DFT results

single Al adatom on bare rutile TiO2(110) by HSE06//r2SCAN+rVV10 (remark: the same calculation in r2SCAN+rVV10 missed its lab check on barriers; the adatom is metastable, as it's lower once it enters or rearranges the surface; the program warned about an electronic state; may depend on the cell and k-mesh; depends on the slab's thickness) → E_a for hopping along the fast-diffusion direction 0.233 eV, second-lowest directional hopping barrier for surface diffusion 1.477 eV